{"formula": "cubic MgAuSn", "sg": "No. 216", "case": "in the MgCuSn lattice", "xc": "PBE", "mean nearest-neighbour distance [Å]": 2.705, "mean distance d_avg of the 8 nearest atoms from the Au site [Å]": 2.705}
{"formula": "rhombohedral Zr4C3N", "sg": "No. 166", "case": "in the Ti4C3N lattice", "xc": "PBE", "mean nearest-neighbour distance [Å]": 2.145, "mean distance d_avg of the 6 nearest atoms from the Zr site [Å]": 2.157}
{"formula": "WMoSe2Te2", "sg": "Pm", "case": "+2% uniaxial strain along [100], other dimensions held", "xc": "rev-vdW-DF2", "mean nearest-neighbour distance [Å]": 2.650, "shortest bond length from Se to its first coordination sphere [Å]": 2.539, "distance from selenium to the furthest atom in its first coordination sphere [Å]": 2.709}
{"formula": "tetragonal vanadium dioxide", "sg": "No. 88", "case": "in the NbO2 lattice", "xc": "PBE", "mean nearest-neighbour distance [Å]": 1.802, "mean distance d_avg of the 6 nearest atoms from the V site [Å]": 2.060}
{"formula": "NbWS2Se2", "case": "two-dimensional crystal, +1.6% in-plane biaxial strain", "xc": "PBE", "mean nearest-neighbour distance [Å]": 2.484, "geometric thickness (center to center of the outermost atoms) [Å]": 3.214, "shortest bond length from Se to its first coordination sphere [Å]": 2.566, "distance from selenium to the furthest atom in its first coordination sphere [Å]": 2.631}
{"formula": "CuSbS2", "sg": "R-3m", "case": "on the lattice of CuSbSe2", "xc": "PBEsol", "mean nearest-neighbour distance [Å]": 2.697, "mean distance d_avg of the 6 nearest atoms from the S site [Å]": 2.744}
{"formula": "tetragonal TlNaBa2I6", "sg": "No. 123", "case": "in the TlNaPb2I6 lattice", "xc": "PBEsol", "mean nearest-neighbour distance [Å]": 3.342, "mean distance d_avg of the 6 nearest atoms from the Ba site [Å]": 3.147}
{"formula": "cubic VPd2Pb", "sg": "No. 225", "case": "in the VNi2Pb lattice", "xc": "PBE", "mean nearest-neighbour distance [Å]": 2.673, "mean distance d_avg of the 8 nearest atoms from the Pd site [Å]": 2.673}
{"formula": "Pt2GeSi", "sg": "Pmm2", "case": "on the lattice of Ni2GeSi", "xc": "PBE", "mean nearest-neighbour distance [Å]": 2.383, "mean distance d_avg of the 8 nearest atoms from the Pt site [Å]": 2.448}
{"formula": "Sn2ZnSe3", "sg": "I4/mmm", "case": "on the lattice of Pb2ZnSe3", "xc": "rev-vdW-DF2", "mean nearest-neighbour distance [Å]": 2.639, "mean distance d_avg of the 6 nearest atoms from the Sn site [Å]": 3.052}
{"formula": "orthorhombic MnFePtPd", "sg": "No. 65", "xc": "PBEsol", "mean nearest-neighbour distance [Å]": 2.603, "a-axis length [Å]": 7.645, "lattice constant b [Å]": 10.58, "length of lattice vector c [Å]": 2.726, "mean distance d_avg of the 12 nearest atoms from the Pd site [Å]": 2.723}
{"formula": "SnHgSeTe", "case": "two-dimensional crystal, +0.75% in-plane biaxial strain", "xc": "PBEsol", "mean nearest-neighbour distance [Å]": 2.763, "geometric thickness (center to center of the outermost atoms) [Å]": 4.952, "shortest bond length from Te to its first coordination sphere [Å]": 2.718, "distance from tellurium to the furthest atom in its first coordination sphere [Å]": 2.718}
{"formula": "cubic scandium monosulfide", "sg": "No. 225", "case": "in the LaS lattice", "xc": "PBE", "mean nearest-neighbour distance [Å]": 2.944, "mean distance d_avg of the 6 nearest atoms from the Sc site [Å]": 2.944}
{"formula": "Rb4PtPdF12", "sg": "R-3m", "case": "-2.4% biaxial strain in the (0001) plane, other dimensions held", "xc": "PBE", "mean nearest-neighbour distance [Å]": 2.201, "shortest bond length from F to its first coordination sphere [Å]": 1.947, "distance from fluorine to the furthest atom in its first coordination sphere [Å]": 1.967}
{"formula": "orthorhombic P2Te3", "sg": "No. 62", "case": "biaxially strained by -3% in the (100) plane, cell otherwise fixed", "xc": "PBE+D3(BJ)", "mean nearest-neighbour distance [Å]": 2.556, "shortest bond length from Te to its first coordination sphere [Å]": 2.533, "distance from tellurium to the furthest atom in its first coordination sphere [Å]": 2.966}
{"formula": "B2 thallium(I) bromide", "case": "in the TlCl lattice", "xc": "PBE", "mean nearest-neighbour distance [Å]": 3.375, "mean distance d_avg of the 8 nearest atoms from the Br site [Å]": 3.375}
{"formula": "cubic CaY", "sg": "No. 221", "case": "-3% strain along [110], no Poisson relaxation", "xc": "PBE", "mean nearest-neighbour distance [Å]": 3.521, "shortest bond length from Ca to its first coordination sphere [Å]": 3.521, "distance from calcium to the furthest atom in its first coordination sphere [Å]": 3.593}
{"formula": "ScBi2AlO6", "sg": "R3", "case": "on the lattice of ScBi2FeO6", "xc": "PBE", "mean nearest-neighbour distance [Å]": 2.048, "mean distance d_avg of the 6 nearest atoms from the Al site [Å]": 1.991}
{"formula": "BeZnSTe", "sg": "Cm", "case": "+1.6% biaxial strain in the (001) plane, other dimensions held", "xc": "r²SCAN", "mean nearest-neighbour distance [Å]": 2.292, "shortest bond length from S to its first coordination sphere [Å]": 2.149, "distance from sulfur to the furthest atom in its first coordination sphere [Å]": 2.400}
{"formula": "tetragonal V3B2", "sg": "No. 127", "case": "sheared by +1.5% between the [001] and [100] axes", "xc": "r²SCAN", "mean nearest-neighbour distance [Å]": 2.077, "shortest bond length from B to its first coordination sphere [Å]": 1.787, "distance from boron to the furthest atom in its first coordination sphere [Å]": 1.787}
{"formula": "trigonal MgCd3Zn2S6", "sg": "No. 156", "case": "+1.5% strain along [1-100], no Poisson relaxation", "xc": "PBE", "mean nearest-neighbour distance [Å]": 2.460, "shortest bond length from Mg to its first coordination sphere [Å]": 2.467, "distance from magnesium to the furthest atom in its first coordination sphere [Å]": 2.481}
{"formula": "tetragonal In3GaP2As2", "sg": "No. 115", "case": "sheared by +3% between the [100] and [001] axes", "xc": "PBE", "mean nearest-neighbour distance [Å]": 2.549, "shortest bond length from P to its first coordination sphere [Å]": 2.571, "distance from phosphorus to the furthest atom in its first coordination sphere [Å]": 2.597}
{"formula": "tetragonal CuSn3O4", "sg": "No. 123", "case": "in the CdSn3O4 lattice", "xc": "PBE", "mean nearest-neighbour distance [Å]": 2.154, "mean distance d_avg of the 6 nearest atoms from the Cu site [Å]": 2.318}
{"formula": "chalcopyrite CuBS2", "case": "biaxially strained by +1% in the (001) plane, cell otherwise fixed", "xc": "PBEsol", "mean nearest-neighbour distance [Å]": 2.026, "shortest bond length from S to its first coordination sphere [Å]": 1.949, "distance from sulfur to the furthest atom in its first coordination sphere [Å]": 1.949}